DFT results

## monoclinic Ag2GeMgSe4 [Pc]
hybrid DFT (HSE06) results
computed band gap: 1.73 eV

## monoclinic Mg2Na3O6Sb [C2/m]
hybrid DFT (HSE06) results
computed band gap: 5.18 eV

## tetragonal Ga3Rh [P4_2/mnm]
DFT (r2SCAN) results
computed band gap: 0.00 eV

## tetragonal Ge16O48SnSr15 [I4mm]
r2SCANh results
computed band gap: 1.32 eV

## orthorhombic N4Nb2Sm [Cmcm]
DFT (r2SCAN) results
remark: 4f levels left out
computed band gap: 0.00 eV

## InSbSe [Pbam]
r2SCANh results
computed band gap: 1.46 eV

## monoclinic Ga2Te3 (gallium(III) telluride) [Cc], start: r²SCAN
GW (G0W0 from r2SCAN) results
computed band gap: 1.60 eV
measured: Ga2Te3 (sphalerite type, F-43m): band gap = 1.1 eV

## lanthanum hafnate pyrochlore
G0W0 with spin-orbit coupling results
computed band gap: 6.40 eV
measured: La2Hf2O7 (pyrochlore, Fd-3m): optical gap = 5.55 eV (film, indirect, annealed at 950 C, transmittance Tauc plot)

## tetragonal BiCuOSe (bismuth copper oxyselenide) [P4/nmm]
hybrid DFT (HSE06) results
computed band gap: 1.18 eV
measured: band gap = 0.8 eV (ZrSiCuAs type, indirect)

## orthorhombic SnS (tin monosulfide) [Pnma]
hybrid DFT (HSE06) results
computed band gap: 0.97 eV
measured: band gap = 1.1 eV (orthorhombic, approximate)

## trigonal In2Mg2S5 [P-3m1]
hybrid DFT (HSE06) results
computed band gap: 2.07 eV

## monoclinic Mo8O10Zn [Cc]
r2SCAN+U results
computed band gap: 0.43 eV

## orthorhombic Ba2Cu2Mg [Immm]
DFT (r2SCAN) results
computed band gap: 0.00 eV

## orthorhombic MgSeO4 (magnesium selenate) [Cmcm]
hybrid DFT (HSE06) results
computed band gap: 5.48 eV

## Mg3Ga2S6 [R3]
G0W0 with spin-orbit coupling results
computed band gap: 3.97 eV

## Mg7CoV8O16 [P-1]
hybrid DFT (HSE06) results
computed band gap: 1.91 eV